DFT results

At the CCSD(T)//PBE0-D3(BJ) level, the gas-phase reaction Ti(CF3)Cl3 → TiCl3 + CF3 shows a reaction enthalpy for bond cleavage at 298 K of 199.5 kJ mol⁻¹.
According to ωB97M(2)//PBE0-D3(BJ), the gas-phase reaction ScCp2(hmds) → ScCp2 + hmds (hmds: bis(trimethylsilyl)amido) (remark: not checked against measurements) has a reaction enthalpy for bond cleavage at 298 K of 430.9 kJ mol⁻¹.
According to r²SCAN-D4//PBE0-D3(BJ), the gas-phase reaction BF2(OH) → BF(OH) + F (remark: not checked against measurements) has a reaction enthalpy for bond cleavage at 298 K of 687.1 kJ mol⁻¹.
At the ωB97M(2)//PBE0-D3(BJ) level, the gas-phase reaction Zn(tfac)2 → Zn(tfac) + tfac (tfac: trifluoroacetylacetonato) (remark: not checked against measurements) shows a reaction enthalpy for bond cleavage at 298 K of 428.5 kJ mol⁻¹.
At the CCSD(T)//PBE0-D3(BJ) level, the gas-phase reaction Li(iPrCp) → Li + iPrCp (remark: not checked against measurements) shows a reaction enthalpy for bond cleavage at 298 K of 347.7 kJ mol⁻¹.
At the PBE0-D3(BJ) level, the gas-phase reaction TeClBr → TeCl + Br (remark: spin-orbit coupling is treated only roughly) shows a reaction enthalpy for bond cleavage at 298 K of 207.6 kJ mol⁻¹ and an entropy of reaction, ΔS<sub>rxn</sub> (T = 298 K, P = 1 bar) of 107 J/(mol K).
At the PBE0-D3(BJ) level, the gas-phase reaction CaCl2 → CaCl + Cl (remark: not checked against measurements) shows a reaction enthalpy for bond cleavage at 298 K of 475.1 kJ mol⁻¹ and an entropy of reaction, ΔS<sub>rxn</sub> (T = 298 K, P = 1 bar) of 117 J/(mol K).
At the CCSD(T)//PBE0-D3(BJ) level, the gas-phase reaction AlH2(OMe) → AlH(OMe) + H (remark: not checked against measurements) shows a reaction enthalpy for bond cleavage at 298 K of 355.5 kJ mol⁻¹.
According to ωB97M(2)//PBE0-D3(BJ), the gas-phase reaction Mg(thd)2 → Mg(thd) + thd (thd: 2,2,6,6-tetramethyl-3,5-heptanedionato) (remark: not checked against measurements) has a reaction enthalpy for bond cleavage at 298 K of 526.6 kJ mol⁻¹.
At the PBE0-D3(BJ) level, the gas-phase reaction Al(SH)3 → Al(SH)2 + SH (remark: not checked against measurements) shows a reaction enthalpy for bond cleavage at 298 K of 376.3 kJ mol⁻¹ and an entropy of reaction, ΔS<sub>rxn</sub> (T = 298 K, P = 1 bar) of 151 J/(mol K).
According to PBE0-D3(BJ), the gas-phase reaction ZnCl2(SMe2) → ZnCl2 + Me2S (remark: not checked against measurements) has a reaction enthalpy for bond cleavage at 298 K of 76.2 kJ mol⁻¹ and an entropy of reaction, ΔS<sub>rxn</sub> (T = 298 K, P = 1 bar) of 126 J/(mol K).
At the r²SCAN-D4//PBE0-D3(BJ) level, the gas-phase reaction BH2(NH2) → BH2 + NH2 (remark: not checked against measurements) shows a reaction enthalpy for bond cleavage at 298 K of 568.7 kJ mol⁻¹.
According to ωB97M-V//PBE0-D3(BJ), the gas-phase reaction MnBr → Mn + Br has a reaction enthalpy for bond cleavage at 298 K of 260.8 kJ mol⁻¹, a reaction free energy at 298 K and 1 bar of 236 kJ mol⁻¹, a reaction free energy at 500 K and 1 bar of 219 kJ mol⁻¹ and a reaction free energy at 700 K and 1 bar of 201 kJ mol⁻¹.
At the ωB97M-V//PBE0-D3(BJ) level, the gas-phase reaction SiH3(nPr) → SiH3 + nPr shows a reaction enthalpy for bond cleavage at 298 K of 360.2 kJ mol⁻¹, a reaction free energy at 298 K and 1 bar of 308 kJ mol⁻¹, a reaction free energy at 500 K and 1 bar of 271 kJ mol⁻¹ and a reaction free energy at 700 K and 1 bar of 236 kJ mol⁻¹.
According to PBE0-D3(BJ), the gas-phase reaction Ti(MeCp)I3 → Ti(MeCp)I2 + I has a reaction enthalpy for bond cleavage at 298 K of 212.1 kJ mol⁻¹ and an entropy of reaction, ΔS<sub>rxn</sub> (T = 298 K, P = 1 bar) of 153 J/(mol K).
At the ωB97M-V//PBE0-D3(BJ) level, the gas-phase reaction Mo(CO)5(OH2) → Mo(CO)5 + H2O (remark: this method missed its lab check) shows a reaction enthalpy for bond cleavage at 298 K of 73.5 kJ mol⁻¹, a reaction free energy at 298 K and 1 bar of 39 kJ mol⁻¹, a reaction free energy at 500 K and 1 bar of 14 kJ mol⁻¹ and a reaction free energy at 700 K and 1 bar of -11 kJ mol⁻¹.
According to CCSD(T)//PBE0-D3(BJ), the gas-phase reaction SiH → Si + H has a reaction enthalpy for bond cleavage at 298 K of 297.3 kJ mol⁻¹.
According to CCSD(T)//PBE0-D3(BJ), the gas-phase reaction CuCl(C2Me2) → CuCl + butyne (C2Me2: 2-butyne, butyne: 2-butyne) has a reaction enthalpy for bond cleavage at 298 K of 187.1 kJ mol⁻¹.
At the ωB97M-V//PBE0-D3(BJ) level, the gas-phase reaction ReMe(CO)5 → ReMe(CO)4 + CO (remark: not checked against measurements) shows a reaction enthalpy for bond cleavage at 298 K of 151.1 kJ mol⁻¹, a reaction free energy at 298 K and 1 bar of 102 kJ mol⁻¹, a reaction free energy at 500 K and 1 bar of 67 kJ mol⁻¹ and a reaction free energy at 700 K and 1 bar of 32 kJ mol⁻¹.
According to CCSD(T)//PBE0-D3(BJ), the gas-phase reaction MoF5(NHtBu) → MoF5 + NHtBu (remark: not checked against measurements) has a reaction enthalpy for bond cleavage at 298 K of 229.6 kJ mol⁻¹.
According to r²SCAN-D4//PBE0-D3(BJ), the gas-phase reaction TaCl(NMe2)4 → Ta(NMe2)4 + Cl has a reaction enthalpy for bond cleavage at 298 K of 432.7 kJ mol⁻¹.
According to PBE0-D3(BJ), the gas-phase reaction TeFCl → TeCl + F (remark: spin-orbit coupling is treated only roughly) has a reaction enthalpy for bond cleavage at 298 K of 334.3 kJ mol⁻¹ and an entropy of reaction, ΔS<sub>rxn</sub> (T = 298 K, P = 1 bar) of 113 J/(mol K).
At the r²SCAN-D4//PBE0-D3(BJ) level, the gas-phase reaction BMe2(hfac) → BMe2 + hfac (hfac: hexafluoroacetylacetonato) (remark: not checked against measurements) shows a reaction enthalpy for bond cleavage at 298 K of 528.0 kJ mol⁻¹.
At the PBE0-D3(BJ) level, the gas-phase reaction YCp2(hmds) → YCp2 + hmds (hmds: bis(trimethylsilyl)amido) (remark: not checked against measurements) shows a reaction enthalpy for bond cleavage at 298 K of 456.8 kJ mol⁻¹ and an entropy of reaction, ΔS<sub>rxn</sub> (T = 298 K, P = 1 bar) of 229 J/(mol K).